When the Ti_Al defect in magnesium aluminium oxide spinel is calculated with r²SCAN with HSE06 band edges (remark: such peaks were too low in GaN; this method missed its lab check on levels), the emission peak energy for radiative hole capture in charge state 0 is 3.24 eV.
When an N atom (in C8H24MoN4; bonded to 2 C and Mo; one of 3 alike) of reacted Mo(NMe2)4 (inserted into a surface Si-O bond) on amorphous SiO2 with 4.1 F atoms/nm² (coverage 0.69 × 10¹⁴ cm⁻²) is calculated with PBEsol ΔSCF on r²SCAN+rVV10 geometries (remark: not checked against measurements; one small patch, and a learned potential made the glass; the surface is metastable, as it has a lower form; other products may be lower), the N 1s CLS relative to N bonded to 2 C and one Mo in free tetrakis(dimethylamido)molybdenum is 0.08 eV.
We ran DD-r²SCAN on the Hf_Ga–N_O complex in β-gallium sesquioxide (energetically preferred configuration in each charge state) (remark: the pair may not be bound; not checked against measurements) and found that its defect relaxation volume in charge state +2 at E_F = E_VBM is 11.0 Å3, its ΔV_rel (q = +2, E_F = E_C) is 25.4 Å3, its gradient of formation energy against tensile biaxial strain, (001) plane, charge +2, p-type limit (E_F at VBM) is -348 meV/% and its slope of defect formation energy vs. tensile strain, uniaxial stress along [100], charge +2, Fermi level at the valence band edge is -141 meV/%.
We ran HSE06 ΔSCF on a C atom (bonded to 1 N at 1.54 Å and 3 Si at 1.92 to 2.08 Å; bonded to the added N; 1.3 Å into the 4H-SiC from the interface at the Si face (0001) of 4H-SiC) at a Si dangling bond (backed by three C) with N in place of the Si (charge +1; spin moment 1 μB; 1.2 Å into the 4H-SiC from the interface at the Si face (0001) of 4H-SiC) in a stack of 4H-SiC/SiO2 heterostructure formed on the polar faces (remark: atoms' shifts narrowly missed their lab check; one small model of the interface; the mean of any spin-split line) and found that its C 1s core-level shift (CLS) referenced to the average binding energy inside the 4H-SiC with the defect absent is 2.42 eV.
We ran DD-r²SCAN on the Al_Si–B_C complex in 3C-carborundum (No. 216) (energetically preferred configuration in each charge state) (remark: not checked against measurements) and found that its lowest eigenvalue of the elastic dipole tensor in charge state -1, with the Fermi level at the VBM (positive for lattice expansion) is 6.5 eV, its intermediate principal value of the elastic dipole tensor (positive = expansive) for charge state -1, Fermi level at the VBM is 15.5 eV and its largest principal value of the elastic dipole tensor in charge state -1 with the Fermi level at the VBM (positive for lattice expansion) is 15.5 eV.
We ran DFT-PBEsol on Mg_3 on F-terminated TiN(111), F filling every site of the next N layer (unreacted adsorbed state) (remark: the same calculation in r2SCAN+rVV10 missed its lab check; an idealized termination) and found that its energy difference between heaped or upright and flat-lying structures (former minus latter) is -0.11 eV.
We ran RPBE//rev-vdW-DF2 on the elementary step SiHF2* → SiF2* + H* on the Si-terminated ZrSi2(021) surface, axes c < a < b and found that its activation energy from the adsorbed reactant is 0.72 eV.
We ran DFT-r2SCAN on an O atom (bonded to 1 In and 2 Ga; to 3 In and 1 Ga without the defect; 2.78 Å from the defect) at an O vacancy with one H 2.8 Å away (charge -1; as H on metal; the missing O was bonded to 3 In; the metals nearest to the vacant site are In at 1.9 Å, In at 2.0 Å, In at 2.5 Å, In at 3.1 Å and In at 3.2 Å) in amorphous phase of In-Ga-Zn-O with 4:2:3 cation stoichiometry (remark: not checked against measurements; a learned potential made the glass; metals trap two of the electrons, and in HSE06 such forms are almost never as stable as charge +1; without the cell's charged background, about 0.2 eV higher per unit of positive charge; with the core hole its sign may differ) and found that its O 1s XPS binding energy shift (initial-state approximation) referenced to the mean of all O sites in the defect-free film is -0.79 eV and its O 1s binding energy shift in the initial-state approximation, relative to the same atom without the defect is -0.52 eV.
We ran DFT-PBEsol on a single P atom adsorbed on Ag(111) (remark: not checked against measurements) and found that its atomic adsorption energy with respect to the isolated atom (negative means binding) is -3.336 eV.
When gaseous ReO2F3 (name: trifluorodioxorhenium) is calculated with binary-encounter-Bethe (BEB) theory on G0W0 levels//ωB97X-D3(BJ) (remark: not checked against measurements), the total EI cross section (15 eV) is 0.104 Å², the total EI cross section (20 eV) is 1.57 Å², the total EI cross section (30 eV) is 4.74 Å², the total EI cross section (50 eV) is 8.15 Å², the total EI cross section (70 eV) is 9.57 Å² and the total EI cross section (100 eV) is 10.2 Å².
When migration of the Br interstitial in hexagonal lanthanum sesquioxide (path: the lowest for long-range travel within one plane, charge +1) is calculated with DFT-r2SCAN (remark: not checked against measurements), the activation energy for migration is 2.46 eV, the ΔV_m (> 0 if the migration barrier rises under compression) is -5.4 Å3, the ∂E_m/∂ε_biax in the (001) plane, tensile strain positive is 57 meV/%, the minimum strain derivative of the migration barrier over orientations, uniaxial stress along [100] (tensile strain positive) is -74 meV/% and the highest change in migration barrier per unit tensile strain over all orientations, uniaxial stress along [100] is 95 meV/%.
We ran HISS on substitutional vanadium in cubic diamond (carbon) (spin-polarized, total moment 1 μB at charge state 0 and 2 μB at charge state -1) (remark: this method missed its lab check) and found that its acceptor ionization energy (0/-) is 3.30 eV and its transition level ε(0/-) measured down from the CBM is 2.72 eV.
We ran transition-state theory on RPBE//r²SCAN+rVV10 on the reaction NH3(g) → NH2* + H* (dissociative adsorption; NH2 goes to the Ga atom and H to the P atom) at two bonded surface atoms (bare Ga and bare P) on clean GaP(110) (1.25 nm² cell) (remark: r2SCAN+rVV10 missed its lab check on barriers) and found that its log10 of the reaction rate per free site (s⁻¹) from the gas phase at 1 Torr and 400 °C is -5.3, its log10 of the reaction rate per free site (s⁻¹) from the gas phase at 1 Torr and 550 °C is -3.8, its log10 of the reaction rate per free site (s⁻¹) from the gas phase at 1 Torr and 700 °C is -2.8, its lg(k/s⁻¹) for passage over the barrier from the adsorbed state at 400 °C is -0.2, its lg(k/s⁻¹) for passage over the barrier from the adsorbed state at 550 °C is 2.3 and its lg(k/s⁻¹) for passage over the barrier from the adsorbed state at 700 °C is 3.9.
We ran ωB97M-V/SMD//B3LYP-D4 on the first transition state in the aqueous cleavage of the Hf-N bond of HfF3-NH2 (a cluster model of the oxidised surface of a nitride of Hf) by H3PO4 (3 further explicit waters, etchant at 1 mol/L, a path on which the metal first binds the new group; at this point: Hf-O forms) and found that its Hf-N Wiberg bond order (bond to the leaving group) is 0.42, its charge of the central Hf in Knizia's intrinsic atomic orbital scheme is 1.85 e, its intrinsic atomic orbital (IAO) charge of the departing nitrogen is -0.77 e and its Wiberg index for the partially formed Hf-O bond is 0.12.
When a single Sn adatom on bare CoSi2(111), ending in a Si-Co-Si trilayer is calculated with rev-vdW-DF2 (remark: the same calculation in r2SCAN+rVV10 missed its lab check on barriers), the E_d (hopping, easiest direction) is 0.594 eV.
When H2O* → OH* + H* on Ru(0001) with 2.9 trimethylenemethane units per nm² preadsorbed (1.02 nm² cell, tmm: trimethylenemethane) is calculated with RPBE//rev-vdW-DF2 (remark: it binds differently on the clean surface), the change in transition-state energy from the clean surface, with both energies relative to the gas is 0.49 eV.
When the cleavage of the Si-H bond of SiH2(GeH3)-H (a cluster model of SiGe) by F⁻ with NH4⁺ in aqueous solution (associative route in 1 M pre-associated etchant with 3 extra explicit solvent waters) is calculated with ωB97M-V/C-PCM//B3LYP-D4 (remark: this method missed its lab check), the overall free-energy barrier ΔG‡ (25 °C, largest climb from the reactants or any earlier minimum) is 96.1 kJ/mol and the decadic logarithm of the Eyring–Polanyi rate per bond in s⁻¹ at 25 °C with the pre-formed etchant complex at 1 mol dm⁻³ is -4.0.
When the reaction Al(NMe2)* + F* + HNMe2(g) → Al(NMe2)2* + HF(g) at a top Al atom (originally bonded to 5 F) on alpha-AlF3(11-20) (1.39 nm^2 surface supercell) is calculated with ωB97M-V//r²SCAN+rVV10 (remark: not checked against measurements; a state may be metastable), the energy change on ligand uptake is 0.89 eV.
When the B_Ga–Mn_Ga complex in wurtzite gallium mononitride (charge state +2, Cs symmetry) is calculated with HSE06 at r²SCAN's lattice, the mean B–N distance (defect B to 3 N neighbours) is 1.531 Å.
When substitutional Cr–V_Ni pair diffusion along the Σ3 (111)[1-10] symmetric tilt grain boundary in CsCl-type NiAl is calculated with DFT-r2SCAN (remark: not checked against measurements), the point-defect segregation energy from bulk NiAl (negative if exothermic) is -0.52 eV.
When (Be, Ge) co-doped layered hexagonal GaN with 8.33% Be and 8.33% Ge on the cation sites, layers held flat (zero external stress, random alloy modelled by one Ga40Be4Ge4N48 SQS) is calculated with HSE06 on r²SCAN+rVV10 geometries (remark: this method missed its lab check), the theoretical energy gap (counting any defect levels) is 2.6 eV.
When V_O–2F complex near the interface of a-Al2O3 on a-SiO2 (a-SiO2 side of interface 1, d = 1.7 Å) is calculated with DFT-HSE06 (remark: one site in one model), the total spin magnetic moment (q = 0) is 0.00 Bohr magnetons.
When Hf on Al's site next to Sr on La's site in rhombohedral LaAlO3 (R-3c) (charge 0, atom: O with 1 Al at 1.85 Å, 1 Hf at 2.01 Å, 3 La at 2.53 to 2.99 Å and 1 Sr at 2.79 Å, 2.0 Å from the defect) is calculated with PBEsol ΔSCF on r²SCAN geometries (remark: such values missed their lab check), the O 1s core-electron binding energy shift (ΔCEBE) relative to the pristine lattice is 0.24 eV.
When an adlayer of cod on Rh(100) (1.16 nm² cell, cod: 1,5-cyclooctadiene) is calculated with rev-vdW-DF2 (remark: not checked against measurements; a forced packing, past saturation), the E_ads per adsorbate at 4.3 nm⁻² (average, negative = bound) is -0.42 eV.